First-principles data

[r2SCAN with semicore states] low-density non-crystalline InGaZnO4 (mass density 5.53 g/cm³), O atom (bonded to 1 In and 2 Ga at 1.84 to 2.23 Å), defect-free, quenched sample 1 (remark: such values missed their lab check; a learned potential made the glass): quadrupole coupling C_Q of ¹⁷O = 5.14 MHz
[r2SCAN meta-GGA] m-hafnium dioxide, vacancy–tungsten complex (Vac_Hf–W_Hf), charge -2 (remark: such values missed their lab check, which had only other elements): initial-state Hf 4f binding-energy shift from the perfect crystal (one atom 3.6 Å from the defect's centre) = -0.73 eV, initial-state Hf 4f binding-energy shift from the perfect crystal (one atom 4.3 Å from the defect's centre, the lower in value of 2 sorts there) = -0.72 eV, initial-state Hf 4f binding-energy shift from the perfect crystal (one atom 4.3 Å from the defect's centre, the higher in value of 2 sorts there) = -0.54 eV, initial-state Hf 4f binding-energy shift from the perfect crystal (one atom 4.5 Å from the defect's centre) = -0.46 eV
[DD-PBE0 on r2SCAN geometries] interstitial K atom in amorphous SiOC with 9% C and no H, charge +1, mean over cells (remark: not checked against measurements; the glass is a bond-switching model; a lower path may be missing): barrier to migrate 10 Å from its lowest site = 0.43 eV
[HSE06-D3(BJ)//r2SCAN+rVV10] fluorinated α-Al2O3(0001), with 15.3 bridging F per nm², etch step *AlF3 + *O + HF(g) + HF(g) → *AlF3-F + *O-H + HF(g) (HF splitting its H-F bond over AlF3 and O, with a second HF as the proton's relay), 1.37 nm² cell (remark: not checked against measurements; a surface atom is also pulled from its site): reaction energy (from the separated reactants to the separated products) = 0.43 eV, reaction energy (from the separated reactants to the adsorbed products, before desorption) = 0.19 eV, desorption energy of the gaseous product = 0.24 eV
[scalar-relativistic CCSD(T)] an isolated pair of neutral B and K atoms, lowest electronic state found, classical scattering by the repulsive part of the potential, by centre-of-mass energy (remark: not checked against measurements): momentum-transfer cross section (at 100 eV) = 2.07 Å², momentum-transfer cross section (at 300 eV) = 1.05 Å², momentum-transfer cross section (at 1000 eV) = 0.404 Å², momentum-transfer cross section (at 3000 eV) = 0.150 Å²
[RPBE//rev-vdW-DF2] SiH3SiH adsorbate on CoSi2(111), Si-terminated (remark: the same calculation in rev-vdW-DF2 missed its lab check): formation energy (against SiH4(g) and H2(g)) = -0.35 eV
[DD-PBE0 on HSE06 geometries] low quartz (silicon dioxide), tin–fluorine complex (Sn_Si–F_O), charge 0, spin 1/2, about C1 symmetry, nucleus: Sn with 3 O at 1.93 to 1.97 Å, part of the defect and with the most spin (remark: the isotropic part lacks core polarization): isotropic ¹¹⁹Sn hyperfine coupling a = -15827 MHz, axial ¹¹⁹Sn hyperfine coupling b (A∥ = a + 2b) = -324 MHz
[HSE06-D3(BJ)//r2SCAN+rVV10 with a ωB97M-V cluster correction] Si(100)-(2×1), with one H on each dimer atom, etch step (*Si)2(*SiH)SiH + NF2(g) → (*Si)2(*SiH)Si• + NHF2(g) (NF2• taking H), 1.18 nm² cell (remark: r2SCAN+rVV10 missed its lab check on barriers; semilocal DFT tends to lower or remove radicals' barriers): activation barrier (from the adsorbed state) = 0.68 eV, transition-state energy (relative to the separated reactants) = 0.57 eV, reverse barrier (from the adsorbed products) = 0.57 eV, overall barrier (largest rise from any state to a later one, desorption included) = 0.68 eV
[B3LYP-D4/C-PCM] third intermediate in the aqueous cleavage of the Si-O bond of SiF3-OSi(OH)3 (a cluster model of SiO2) by HF2⁻ with NH4⁺, 3 further explicit waters, etchant at 1 mol/L, its parts already together, associative path; at this point: adduct: Si-O distance (bond to the leaving group) = 1.933 Å
[RPBE] C54 titanium disilicide (No. 70), diffusion of titanium-site palladium via titanium vacancies, path: the lowest for long-range travel (remark: a rival form or path lies close; not checked against measurements): migration volume (positive if pressure raises the barrier) = 9.6 Å³, slope of the migration barrier with tensile biaxial strain in the (001) plane = -132 meV/%, slope of the migration barrier with tensile strain under uniaxial stress along [100] = -73 meV/%
[rev-vdW-DF2//r2SCAN+rVV10] β-Si3N4(0001) surface terminated with 6.0 OH nm⁻² and 6.0 NH nm⁻², reaction OH* + BuSH → SBu* + H2O (BuSH = butanethiol), 1.50 nm² cell (remark: r2SCAN+rVV10 missed its lab check on barriers; the slab has a lower form): activation barrier (from the adsorbed state) = 2.31 eV, transition-state energy (relative to the separated reactants) = 1.77 eV
[RPBE] one Ru adatom on the Co(0001) surface biaxially compressed by 3% (remark: not checked against measurements): hopping diffusion barrier in the easiest direction = 0.099 eV
[scalar-relativistic r2SCAN] an isolated pair of neutral H and P atoms, lowest electronic state found: highest occupied orbital energy (0.25 Å apart) = -6.80 eV, highest occupied orbital energy (0.3 Å apart) = -6.84 eV, highest occupied orbital energy (0.35 Å apart) = -6.96 eV, highest occupied orbital energy (0.4 Å apart) = -7.15 eV, highest occupied orbital energy (0.45 Å apart) = -7.35 eV, highest occupied orbital energy (0.5 Å apart) = -7.18 eV
[rev-vdW-DF2] Langmuir–Hinshelwood reaction of H2O* with O* giving 2 OH* on Co/Si-terminated CoSi(100): O-H distance in the transition state (breaking bond) = 1.36 Å, H-O distance in the transition state (forming bond) = 1.13 Å, magnitude of the transition state's imaginary frequency (rigid slab) = 435 cm-1, net Bader charge on the adsorbate in the transition state = -1.33 e, zero-point correction to the forward barrier = -0.10 eV
[LC-ωPBE-D3(BJ)/SMD//B3LYP-D4] aqueous Si-N scission with OH⁻ as the etching species (Si(OH)3-NHSi(CH3)3 cluster for SiCN), 3 further explicit waters, etchant at 1 mol/L, associative path (remark: this method missed its lab check): Gibbs energy of the product complex relative to the separated reactants (25 °C) = -33.8 kJ/mol
[r2SCAN on HSE06 geometries] 4H-carborundum, tantalum interstitial defect (Ta_i), 4H polytype, charge 0, spin 1/2, about C3v symmetry, nucleus: C with 4 Si at 1.79 to 2.00 Å and 1 Ta at 2.20 Å, 2.2 Å from the atom with the most spin, mean of 3 alike: net spin on the atom (in its Voronoi cell) = 0.062 electrons
[rev-vdW-DF2//r2SCAN+rVV10] Cu2O(100) with 5.6 bridging OH/nm² (model of native copper oxide), reaction O-H* + Mo(MeCp)(CO)2(NO) → O-Mo(CO)2(NO)* + MeCpH (Mo(MeCp)(CO)2(NO) = dicarbonyl(methylcyclopentadienyl)(nitrosyl)molybdenum), 1.43 nm² cell (remark: not checked against measurements): reaction energy (from the separated reactants to the adsorbed products) = 0.21 eV, reaction energy (from the separated reactants to the separated products) = 0.68 eV, desorption energy of the gaseous product = 0.47 eV
[transition-state theory on optB88-vdW//r2SCAN+rVV10] clean W(110) surface, reaction Mo(PhEt)2 → C16H19Mo* + H* (by C-H scission; Mo(PhEt)2 = bis(ethylbenzene)molybdenum) at a full inhibitor layer of ethanol (bound by EtOH → C2H5O* + ½ H2; 6.7 per nm²), 1.48 nm² cell, gas at 10 Pa (remark: not checked against measurements; an unconfirmed saddle; assumes that the H is carried off; with estimated vibrations): log10 of the net rate per site in s⁻¹, ignoring competing reactions (150 °C) = -20.1, log10 of the net rate per site in s⁻¹, ignoring competing reactions (250 °C) = -16.8, log10 of the net rate per site in s⁻¹, ignoring competing reactions (350 °C) = -14.6
[harmonic transition-state theory on optB88-vdW//rev-vdW-DF2] reaction Ru(chd)(CO)* → Ru(chd)* + CO* on Ru(0001), chd: 1,3-cyclohexadiene (remark: the same calculation in rev-vdW-DF2 missed its lab check on barriers): log10 of the forward rate constant in s⁻¹ (200 °C) = 10.0, log10 of the forward rate constant in s⁻¹ (300 °C) = 10.7, log10 of the forward rate constant in s⁻¹ (400 °C) = 11.3, log10 of the backward rate constant in s⁻¹ (300 °C, per site at unit coverages) = 8.6
[ωB97M-V/SMD//B3LYP-D4] the fourth transition state in the aqueous cleavage of the Ge-Si bond of Ge(OH)2F-SiH3 (a cluster model of SiGe) by HF2⁻, 3 further explicit waters, etchant at 1 mol/L, associative path; at this point: 2 H transfers: intrinsic atomic orbital charge on the central Ge = 1.87 e, intrinsic atomic orbital charge on the leaving Si = -0.26 e
[transition-state theory on PBE0-D3(BJ) with Lindemann falloff] gas-phase reaction Al(CH3CH(CH2)CH3)2(hfac) → Al(CH3CH(CH2)CH3)(hfac)(CH3) + CH3CHCH2, hfac: hexafluoroacetylacetonate (remark: the same calculation in ωB97M-V missed its lab check on main-group rates): log10 of the rate constant in s⁻¹ (300 °C, in 100 Pa of N2) = -7.0
[HSE06 on r2SCAN geometries] amorphous In-Ga-Zn oxide (In:Ga:Zn = 1:1:2), O atom (bonded to 2 In and 2 Zn at 1.88 to 2.41 Å), defect-free, quenched sample 5 (remark: such values missed their lab check; a learned potential made the glass): quadrupole coupling C_Q of ¹⁷O = -2.42 MHz
[binary-encounter-Bethe (BEB) theory on Hartree-Fock orbitals with an ωB97M-V threshold] gaseous HfCl3(OMe), name: trichloro(methoxo)hafnium (remark: not checked against measurements; Hartree-Fock's electronic state may differ from DFT's): electron-impact ionization rate coefficient (Maxwellian electrons, kT = 2 eV) = 1.9e-16 m³/s, electron-impact ionization rate coefficient (Maxwellian electrons, kT = 3 eV) = 2.2e-15 m³/s, electron-impact ionization rate coefficient (Maxwellian electrons, kT = 5 eV) = 1.8e-14 m³/s, electron-impact ionization rate coefficient (Maxwellian electrons, kT = 10 eV) = 1e-13 m³/s
[scalar-relativistic ωB97M-V] isolated neutral Ga–W atom pair, lowest electronic state found, head-on collision, by centre-of-mass energy (remark: not checked against measurements; lacks spin-orbit coupling, which matters here): distance of closest approach (at 1 eV) = 1.988 Å, distance of closest approach (at 3 eV) = 1.863 Å, distance of closest approach (at 10 eV) = 1.634 Å, distance of closest approach (at 30 eV) = 1.388 Å, distance of closest approach (at 100 eV) = 1.117 Å